BiCoCuSn in P3m1, trigonal, Va_Bi⁰, supercell size: 36 atoms, reference: pure elements | HSE (remark: doubtful: it includes the strain energy of another functional's geometry) | defect formation energy: 2.4 eV
HfNbMn2 in P4/mmm, W substituting for Nb, 1 in 8 | PET-OMat-S (machine-learned potential) | ΔE_sub: 0.0 eV
La4Cu4AsP3 in Imm2 | r²SCAN | heat of formation: -1.1 eV/atom
InSe3Y in R3c, rhombohedral, (11-20) surface, 3.5-Å-thick slab | GGA-PBEsol | mean nearest-neighbour distance: 2.631 Å | distance between the top and bottom atomic planes of the slab: 2.329 Å | shortest nearest-neighbor distance: 2.575 Å
B2 AsNp | GGA-PBEsol | magnetic moment per atom: 2.0 μ_B/atom
B2CNdRh2 in I4/mmm, tetragonal, (100) surface, 3.8-Å-thick slab | GGA-PBEsol | maximum atom-resolved spin moment: 3.061 μ_B
CuYZn in P-62m, hexagonal | GGA-PBEsol | near-Fermi-level density of states (DOS, window half-width ≈ 0.2 eV): 0.689 states/eV per atom | VRH shear modulus G: 34.56 GPa | E_VRH: 91.58 GPa | elastic modulus C11: 124.6 GPa | elastic modulus C12: 57.91 GPa | elastic modulus C13: 76.77 GPa
VNi2Zn in P4/mmm, (110) surface, 7.2 Å film | DFT-LDA | near-Fermi-level density of states (DOS, window half-width ≈ 0.2 eV): 1.001 states/eV per atom